AuPdSn₂(112̄0) slab (No. 164), 6.3 Å thick layer by GGA-PBE -> avg. NN distance rNN 2.729 angstrom, geometric slab thickness excluding atomic radii 4.113 angstrom, minimum nearest-neighbour distance 2.669 angstrom